Computed values

Task: estimate the r²SCAN+rVV10 result for the (100) surface of Ga3AsS3 [Pmn21].
Answer: γ_surf 0.60 J/m^2